Task: estimate the hybrid DFT (HSE06) result for Au1 Cs2 Cu1 Se1 Te1 (Cm) (periodic 1/1 multilayer).
Answer: D_calc 4.786 g/cc, mean nearest-neighbour distance 2.832 angstrom, cell length a 16.25 angstrom, b-axis lattice constant 5.659 angstrom, c-axis length 5.531 angstrom and β angle of the conventional unit cell 90.63 °

Task: estimate the hybrid DFT (HSE06) result for Li1 Lu1 Pd1 Si1 (F-43m).
Answer: D_calc 8.222 g/cc, mean nearest-neighbour distance 2.748 angstrom, cell length a 6.346 angstrom and average distance from Si to its 8 nearest neighbors 2.748 angstrom

Task: estimate the DFT (r2SCAN) result for ordered V2Al0.5In0.5C (P-6m2) (periodic 1/1 multilayer).
Answer: D_calc 6.103 g/cc, mean nearest-neighbour distance 2.219 angstrom, cell length a 2.951 angstrom, c-axis length 13.33 angstrom, average distance from Al to its 12 nearest neighbors 2.844 angstrom and average distance from In to its 12 nearest neighbors 2.927 angstrom

Task: estimate the DFT (r2SCAN) result for Co2 Ni1 Pd1 Si4 (P1) (periodic 2/2 multilayer).
Answer: D_calc 7.125 g/cc, mean nearest-neighbour distance 2.335 angstrom, cell length a 4.510 angstrom, b-axis lattice constant 4.516 angstrom, c-axis length 9.050 angstrom and average distance from Ni to its 13 nearest neighbors 2.564 angstrom

Task: estimate the DFT (r2SCAN) result for Ba1 Pd1 Ru1 Si2 (I-4m2).
Answer: D_calc 6.354 g/cc, mean nearest-neighbour distance 2.600 angstrom, cell length a 4.128 angstrom, c-axis length 12.30 angstrom and average distance from Si to its 4 nearest neighbors 2.382 angstrom

Task: estimate the DFT (r2SCAN) result for WBC (P2/m) (1 + 1 superlattice).
Answer: D_calc 12.77 g/cc, mean nearest-neighbour distance 1.842 angstrom, cell length a 4.253 angstrom, b-axis lattice constant 2.808 angstrom, c-axis length 4.869 angstrom and β angle of the conventional unit cell 112.5 °

Q: What does DFT (PBEsol) give for Al2 Co3 Ga2 Mn1 (P4/mmm) (periodic 4/4 multilayer)?
A: The D_calc is 7.568 g/cc, the mean nearest-neighbour distance is 2.461 angstrom, the cell length a is 2.808 angstrom, the c-axis length is 23.66 angstrom, the average distance from Ga to its 8 nearest neighbors is 2.479 angstrom and the average distance from Al to its 8 nearest neighbors is 2.474 angstrom.

Task: estimate the DFT (r2SCAN) result for Al1 Ca4 Cd1 Pt4 (Pmmm) (periodic 1/1 multilayer).
Answer: D_calc 8.190 g/cc, mean nearest-neighbour distance 2.792 angstrom, cell length a 4.293 angstrom, b-axis lattice constant 5.793 angstrom, c-axis length 8.804 angstrom and average distance from Al to its 4 nearest neighbors 2.594 angstrom

Task: estimate the DFT (PBEsol) result for Ag1 Fe1 Pd2 (P4/mmm).
Answer: D_calc 10.88 g/cc, mean nearest-neighbour distance 2.638 angstrom, cell length a 2.764 angstrom, c-axis length 7.525 angstrom and average distance from Ag to its 12 nearest neighbors 2.812 angstrom

Task: estimate the DFT (r2SCAN) result for Zr2Ir3Ni3 (Pmmm).
Answer: D_calc 13.54 g/cc, mean nearest-neighbour distance 2.706 angstrom, cell length a 3.866 angstrom, b-axis lattice constant 3.888 angstrom, c-axis length 7.628 angstrom and average distance from Zr to its 12 nearest neighbors 2.727 angstrom

Q: What does DFT (PBEsol) give for B1 C1 Co1 Sc1 (Pmm2) (periodic 2/2 multilayer)?
A: The D_calc is 4.923 g/cc, the mean nearest-neighbour distance is 1.841 angstrom, the cell length a is 3.201 angstrom, the b-axis lattice constant is 4.578 angstrom, the c-axis length is 11.66 angstrom and the average distance between each C atom and its closest neighbour is 1.382 angstrom.

Q: What does hybrid DFT (HSE06) give for ordered MgSnSb0.5P0.5As (P1) (periodic 2/2 multilayer)?
A: The D_calc is 4.304 g/cc, the mean nearest-neighbour distance is 2.605 angstrom, the cell length a is 6.145 angstrom, the b-axis lattice constant is 6.155 angstrom, the c-axis length is 12.01 angstrom and the average distance from P to its 4 nearest neighbors is 2.565 angstrom.

Task: estimate the hybrid DFT (HSE06) result for As2 Ge1 In2 P2 Zn1 (P-421m) (periodic 2/2 multilayer).
Answer: D_calc 4.985 g/cc, mean nearest-neighbour distance 2.445 angstrom, cell length a 5.787 angstrom, c-axis length 11.53 angstrom, average distance from As to its 4 nearest neighbors 2.536 angstrom and average distance from P to its 4 nearest neighbors 2.475 angstrom

Task: estimate the HSE06+D3 result for Bi1 Ge1 In1 Se1 (P3m1).
Answer: D_calc 6.429 g/cc, mean nearest-neighbour distance 2.652 angstrom, cell length a 4.160 angstrom, c-axis length 8.193 angstrom and average distance from In to its 4 nearest neighbors 2.658 angstrom

Q: What does DFT (r2SCAN) give for ordered ZrIn0.5Al0.25Ga0.25 (Cmmm) (periodic 2/2 multilayer)?
A: The D_calc is 6.996 g/cc, the mean nearest-neighbour distance is 3.055 angstrom, the cell length a is 6.171 angstrom, the b-axis lattice constant is 8.605 angstrom, the c-axis length is 12.36 angstrom and the average distance from Al to its 12 nearest neighbors is 3.071 angstrom.

Q: What does DFT (r2SCAN) give for ordered KSn0.5Ge0.5As0.5Sb0.25P0.25 (Cm) (periodic 1/1 multilayer)?
A: The D_calc is 3.849 g/cc, the mean nearest-neighbour distance is 2.868 angstrom, the cell length a is 26.27 angstrom, the b-axis lattice constant is 4.068 angstrom, the c-axis length is 7.051 angstrom and the β angle of the conventional unit cell is 105.5 °.

Q: What does hybrid DFT (HSE06) give for NaCuMnSe2 (P3m1)?
A: The D_calc is 4.621 g/cc, the mean nearest-neighbour distance is 2.607 angstrom, the cell length a is 4.150 angstrom, the c-axis length is 7.213 angstrom and the average distance from Se to its 4 nearest neighbors is 2.561 angstrom.

Task: estimate the DFT (r2SCAN) result for WRh (Pmma).
Answer: D_calc 16.21 g/cc, mean nearest-neighbour distance 2.709 angstrom, cell length a 4.432 angstrom, b-axis lattice constant 2.746 angstrom, c-axis length 4.826 angstrom and average distance from Rh to its 12 nearest neighbors 2.750 angstrom

Q: What does DFT (r2SCAN) give for Lu1 Ni2 Sb1 (P63/mmc)?
A: The D_calc is 10.29 g/cc, the mean nearest-neighbour distance is 2.626 angstrom, the cell length a is 4.241 angstrom, the c-axis length is 8.580 angstrom and the average distance from Lu to its 14 nearest neighbors is 3.016 angstrom.

Q: What does DFT (r2SCAN) give for CsRbHfF4Br2 (P2/m) (2 + 2 superlattice)?
A: The D_calc is 4.378 g/cc, the mean nearest-neighbour distance is 2.341 angstrom, the cell length a is 5.406 angstrom, the b-axis lattice constant is 6.376 angstrom, the c-axis length is 13.95 angstrom and the β angle of the conventional unit cell is 93.05 °.

Q: What does hybrid DFT (HSE06) give for Ge1 O4 Zr1 (Cmmm)?
A: The D_calc is 5.706 g/cc, the mean nearest-neighbour distance is 1.933 angstrom, the cell length a is 6.505 angstrom, the b-axis lattice constant is 6.665 angstrom, the c-axis length is 3.059 angstrom and the average distance from Zr to its 6 nearest neighbors is 2.077 angstrom.

Q: What does DFT (r2SCAN) give for Cr1 Fe1 In1 Y2 (Pmmm) (periodic 1/1 multilayer)?
A: The D_calc is 6.280 g/cc, the mean nearest-neighbour distance is 2.598 angstrom, the cell length a is 3.463 angstrom, the b-axis lattice constant is 4.482 angstrom, the c-axis length is 13.64 angstrom and the average distance from Fe to its 2 nearest neighbors is 2.108 angstrom.

Task: estimate the DFT (r2SCAN) result for ordered FrZn0.5Cd0.5As (P-6m2) (periodic 1/1 multilayer).
Answer: D_calc 6.244 g/cc, mean nearest-neighbour distance 3.019 angstrom, cell length a 4.442 angstrom, c-axis length 12.04 angstrom, average distance from Zn to its 3 nearest neighbors 2.564 angstrom and average distance from Cd to its 3 nearest neighbors 2.564 angstrom

Task: estimate the DFT (r2SCAN) result for MgPtAl (P63/mmc).
Answer: D_calc 8.567 g/cc, mean nearest-neighbour distance 2.643 angstrom, cell length a 4.394 angstrom, c-axis length 5.712 angstrom and average distance from Al to its 3 nearest neighbors 2.537 angstrom